Task: estimate the r²SCAN result for a (001)-oriented Au4Pt5Pd3 surface (P-1, No. 2) (slab: large).
Answer: O adsorption energy (r2SCAN) 2.68 eV, E_ads of OOH (r2SCAN) 4.15 eV and r2SCAN adsorption energy of O relative to that of OOH -1.48 eV

Q: What does r²SCAN give for a (111)-oriented Hg2PtPd surface (P4/mmm, No. 123) (slab: large)?
A: The O adsorption energy (r2SCAN) is 1.84 eV, the E_ads of OOH (r2SCAN) is 4.00 eV and the r2SCAN adsorption energy of O relative to that of OOH is -2.16 eV.

Task: estimate the r²SCAN result for the (101) surface of PtGe2 (Pnnm) (slab: large).
Answer: O adsorption energy (r2SCAN) 0.35 eV, E_ads of OH (r2SCAN) -0.16 eV and r2SCAN adsorption energy of O relative to that of OH 0.51 eV

Q: What does r²SCAN give for a (101)-oriented Pt3Ge surface (I4/mcm, No. 140) (slab: large)?
A: The O adsorption energy (r2SCAN) is 1.24 eV, the E_ads of OH (r2SCAN) is 0.24 eV and the r2SCAN adsorption energy of O relative to that of OH is 1.00 eV.